Simulation summary

## an extra Li atom in densified amorphous SiO2, charge +1, mean over cells' lowest sites
r²SCAN results
remark: the glass is a bond-switching model
Bader charge of Li: 0.91 e
total spin moment M_tot: 0 μB

## one lithium atom on an unsupported 1H-phase TaS2 monolayer with one sulfur vacancy on the upper side, adsorbed from below
rev-vdW-DF2 results
Bader charge of Li: 0.90 e
Hirshfeld magnetic moment of Li: 0.00 μB
total spin moment M_tot: 0 μB
shortest lithium–sulfur distance: 2.38 Å
shortest lithium–tantalum distance: 2.98 Å

## cubic NiAl (Pm-3m, #221), Li atom occupying an Al lattice site (Li_Al)
r²SCAN results
Bader charge on Li: 0.83 e
local magnetic moment on Li: 0.0 μB
trace of the relaxation volume tensor: -1.5 Å3
closest Li-Ni contact: 2.51 Å
closest Li-Al contact: 2.83 Å

## lone Li adatom on a suspended 1H-MoS2 sheet, one layer thick, where the three S columns around one ring are vacant, at its adsorption site
r2SCAN+rVV10 results
Bader charge of Li: 0.91 e
Hirshfeld magnetic moment of Li: 0.00 μB
total spin moment M_tot: 1 μB
shortest lithium–sulfur distance: 2.52 Å
shortest lithium–molybdenum distance: 2.90 Å